Simulation summary

Task: estimate the r²SCAN+rVV10 result for amorphous Si51Ge25Sr24 oxide (remark: a learned potential made the glass; this method failed its lab check; its conductivities tend to be low).
Answer: Allen–Feldman thermal conductivity κAF at 300 K 0.622 W/(m·K) and α(300 K) 0.333 mm²/s

Task: estimate the r²SCAN+rVV10 result for amorphous Si0.46H0.35N0.19 (1.956 g/cm3) (remark: a learned potential made the glass).
Answer: specific heat capacity in the harmonic approximation at 500 K 1.14 J g⁻¹ K⁻¹ and specific heat capacity in the harmonic approximation at 600 K 1.22 J g⁻¹ K⁻¹

Q: What does r²SCAN give for amorphous W0.5Ir0.1B0.4 (remark: a learned potential made the glass)?
A: The specific heat capacity in the harmonic approximation at 100 K is 0.0980 J g⁻¹ K⁻¹, the specific heat capacity in the harmonic approximation at 150 K is 0.127 J g⁻¹ K⁻¹, the specific heat capacity in the harmonic approximation at 200 K is 0.148 J g⁻¹ K⁻¹, the specific heat capacity in the harmonic approximation at 250 K is 0.163 J g⁻¹ K⁻¹, the specific heat capacity in the harmonic approximation at 300 K is 0.174 J g⁻¹ K⁻¹ and the specific heat capacity in the harmonic approximation at 400 K is 0.189 J g⁻¹ K⁻¹.

Task: estimate the HSE result for a copper interstitial defect (Cu(i)) in amorphous Nb0.2857O0.7143 (remark: this method missed its lab check; a learned potential made the glass).
Answer: σ[ε_vert(+3→+2) − E_VBM] over sites 0.20 eV, σ[ε_vert(+2→+1) − E_VBM] over sites 0.42 eV and σ[ε_vert(+1→+2) − E_VBM] over sites 0.26 eV

Task: estimate the r²SCAN+rVV10 result for amorphous Ge13Se55Te32 (remark: a learned potential made the glass; this method failed its lab check; its conductivities tend to be low).
Answer: Allen–Feldman thermal conductivity κAF at T = 100 K 0.123 W/(m·K), Allen–Feldman thermal conductivity κAF at T = 150 K 0.127 W/(m·K), Allen–Feldman thermal conductivity κAF at T = 200 K 0.129 W/(m·K), Allen–Feldman thermal conductivity κAF at T = 250 K 0.130 W/(m·K), Allen–Feldman thermal conductivity κAF at T = 400 K 0.131 W/(m·K) and Allen–Feldman thermal conductivity κAF at T = 500 K 0.131 W/(m·K)

Task: estimate the r²SCAN result for amorphous In0.65Ga0.2Al0.15O1.5 (remark: a learned potential made the glass).
Answer: total dielectric constant (electronic + ionic) 14.820

Q: What does HSE give for antimony replacing silicon (Sb(Si)) in amorphous Si0.4N0.4O0.2 (mean of the individual site values) (remark: this method missed its lab check in oxides; a learned potential made the glass)?
A: The vertical defect level above Ev, charge state -1 to 0 is 0.71 eV and the vertical defect level below Ec, charge state -1 to 0 is 3.96 eV.

Q: What does a learned potential give for amorphous Ge25S22.5Te52.5?
A: The ρ_mass is 4.627 g cm⁻³, the atomic density (N) is 30.166 atoms/nm³ and the average number of nearest neighbors per atom is 2.603.

Q: What does r²SCAN give for amorphous Si74Al26 oxide (remark: a learned potential made the glass)?
A: The total dielectric constant (electronic + ionic) is 4.471.

Task: estimate the HSE result for Ge on Si's site in amorphous ZrSiO4 (mean over sites) (remark: this method missed its lab check; a learned potential made the glass; only 3 of 6 sites gave a value).
Answer: vertical defect level above Ev, charge state +1 to 0 2.42 eV and vertical defect level below Ec, charge state +1 to 0 3.18 eV

Task: estimate the r²SCAN result for amorphous Si0.51La0.39Ti0.1O1.805 (remark: a learned potential made the glass).
Answer: calculated bandgap with tail states 3.595 eV

Q: What does r²SCAN+rVV10 give for amorphous Ga0.5In0.43Zn0.07O1.465 (remark: a learned potential made the glass)?
A: The clamped-ion relative permittivity is 4.04 and the static dielectric constant (electronic + ionic) is 13.7.

Q: What does r²SCAN+rVV10 give for amorphous Ti63Al24La13 oxide (remark: a learned potential made the glass)?
A: The site-averaged Al Born charge is 3.24 e, the site-averaged La Born charge is 4.43 e, the site-averaged O Born charge is -2.42 e and the site-averaged Ti Born charge is 4.82 e.

Q: What does r²SCAN+rVV10 give for amorphous Ge26Se38Te36 (remark: a learned potential made the glass)?
A: The specific heat capacity in the harmonic approximation at 500 K is 0.259 J g⁻¹ K⁻¹ and the specific heat capacity in the harmonic approximation at 600 K is 0.260 J g⁻¹ K⁻¹.

Task: estimate the r²SCAN result for amorphous Fe0.6Co0.2P0.2 (remark: a learned potential made the glass; some cells are partly ordered).
Answer: specific heat capacity in the harmonic approximation at 100 K 0.245 J g⁻¹ K⁻¹, specific heat capacity in the harmonic approximation at 150 K 0.340 J g⁻¹ K⁻¹, specific heat capacity in the harmonic approximation at 200 K 0.391 J g⁻¹ K⁻¹, specific heat capacity in the harmonic approximation at 250 K 0.420 J g⁻¹ K⁻¹, specific heat capacity in the harmonic approximation at 300 K 0.438 J g⁻¹ K⁻¹ and specific heat capacity in the harmonic approximation at 400 K 0.457 J g⁻¹ K⁻¹

Task: estimate the r²SCAN+rVV10 result for amorphous As20Ge21S59 (remark: a learned potential made the glass).
Answer: dens. 3.01 g cm⁻³